Simulation summary

According to HSE, MgZr3C in Pm-3m, cubic has a bulk elastic modulus of 130 GPa. At the GGA-PBEsol level, ordered ReSTe0.75Se0.25 in R3m, rhombohedral shows a bulk elastic modulus of 85 GPa. At the GGA-PBEsol level, LiLaNBr in R3m, rhombohedral shows a bulk elastic modulus of 48 GPa. According to HSEsol, CuGaSeS in Cc has a bulk elastic modulus of 80 GPa. According to PET-MAD-S 1.6 (machine-learned potential), Nb5Ru in P4/mmm, tetragonal has a bulk elastic modulus of 137 GPa. According to GGA-PBEsol, Ti2CuAl5 in Cmmm, orthorhombic has a bulk elastic modulus of 120 GPa. According to MACE-MPA-0 (machine-learned potential), TiRh2NiB in P4/mmm has a bulk elastic modulus of 214 GPa. According to MACE-MPA-0 (machine-learned potential), CdB2SiO6 in R-3, rhombohedral has a bulk elastic modulus of 161 GPa. According to GGA-PBEsol, NaTlAg2Te2 in P-3m1, trigonal has a bulk elastic modulus of 33 GPa. According to MACE-MPA-0+D3(BJ) (machine-learned potential), ordered Ba0.5Ca0.5O in P6_3/mmc, hexagonal has a bulk elastic modulus of 86 GPa. According to GGA-PBEsol, ordered LiMg0.25Zn0.75As in P-43m, cubic has a bulk elastic modulus of 57 GPa. According to GGA-PBEsol, ordered Sc0.875Ga0.125N in I4/mmm, tetragonal has a bulk elastic modulus of 211 GPa.